## HfO2: monoclinic HfO2 with 2 O added, in charge state −2, structure a914dd
r²SCAN results
ΔE vs. initial structure: -0.49 eV

## Ge: germanium with 3 O added, structure 2ca268
PBEsol results
ΔE vs. initial structure: -3.70 eV

## Ru: the Ru(0001) surface with 1 N, 1 O, 1 Ru and 1 H added, structure 5f19ea
r²SCAN results
ΔE vs. initial structure: -0.16 eV

## WS2: monolayer WS2 with 1 S and 3 H added, structure da696d
PBEsol results
ΔE vs. initial structure: -2.53 eV

## Si: silicon with 3 Ag and 1 H added, structure c43539
PBEsol results
ΔE vs. initial structure: 0.69 eV

## InP: InP with 3 P removed, in charge state +1, structure b85b01
r²SCAN results
ΔE vs. initial structure: -0.28 eV

## SiO2: α-quartz with 1 N, 2 Na and 2 H added, and 1 O removed, in charge state +1, structure 96d1e5
PBEsol results
ΔE vs. initial structure: 0.22 eV

## MoS2: monolayer MoS2 with 3 O added, structure 32a305
PBEsol results
ΔE vs. initial structure: 0.61 eV

## In2O3: In2O3 with 4 F added and 1 O removed, in charge state −1, structure ad4485
PBEsol results
ΔE vs. initial structure: 0.03 eV

## ZrO2: monoclinic ZrO2 with 1 C and 2 Si added, and 2 Zr removed, structure 25587a
r²SCAN results
ΔE vs. initial structure: -1.48 eV

## MgO: MgO with 1 C, 1 O and 3 H added, and 1 Mg removed, in charge state +1, structure f93c24
PBEsol results
ΔE vs. initial structure: -0.07 eV

## Al2O3: α-Al2O3 with 1 C and 2 H added, structure 779b5d
PBEsol results
ΔE vs. initial structure: -1.16 eV

## GaN: GaN with 2 N and 2 H added, in charge state +2, structure a0a402
PBEsol results
ΔE vs. initial structure: -1.69 eV

## CdTe: CdTe with 2 Cl added and 3 Te removed, in charge state +2, structure fac72c
PBEsol results
ΔE vs. initial structure: -0.46 eV

## SiC: 4H-SiC with 3 C, 1 P and 1 H added, and 1 Si removed, in charge state +1, structure 0aa3bc
PBEsol results
ΔE vs. initial structure: -0.75 eV

## BN: monolayer hexagonal BN with 3 C added and 1 N removed, structure 2ff42c
PBEsol results
ΔE vs. initial structure: 1.11 eV

## C: diamond with 3 C removed, in charge state −1, structure 9e9d5a
PBEsol results
ΔE vs. initial structure: -1.13 eV

## AlN: AlN with 2 Ge added, and 2 Al and 1 N removed, in charge state +1, structure 6f22fb
PBEsol results
ΔE vs. initial structure: -1.16 eV

## GaAs: GaAs with 1 Te added and 3 As removed, in charge state −1, structure b41fa1
PBEsol results
ΔE vs. initial structure: -0.54 eV

## Cu: the Cu(111) surface with 2 C and 2 O added, and 1 Cu removed, structure 09bccd
r²SCAN results
ΔE vs. initial structure: -2.10 eV

## MoTe2: monolayer MoTe2 with 1 N, 1 O and 1 H added, and 1 Mo removed, structure a62188
r²SCAN results
ΔE vs. initial structure: -3.39 eV